| crystal | symmetry | method | result |
|---|---|---|---|
| La3Y2NbN6 | C2/m | r2SCAN meta-GGA | avg. Bader charge (La) 1.60 e; avg. Bader charge (Y) 1.93 e; avg. Bader charge (Nb) 2.26 e; avg. Bader charge (N) -1.82 e |
| Li3Fe2O6 | C2/m | r2SCAN+U | avg. Bader charge (Li) 0.90 e; avg. Bader charge (Fe) 1.97 e; avg. Bader charge (O) -1.11 e |
| LiPuZrSe4 | Imma | r2SCAN+rVV10 | avg. Bader charge (Li) 0.90 e; avg. Bader charge (Pu) 1.73 e; avg. Bader charge (Zr) 2.06 e; avg. Bader charge (Se) -1.17 e |
| Li2Y2Ge3 | Cmcm | r2SCAN meta-GGA | avg. Bader charge (Li) 0.83 e; avg. Bader charge (Y) 1.61 e; avg. Bader charge (Ge) -1.63 e |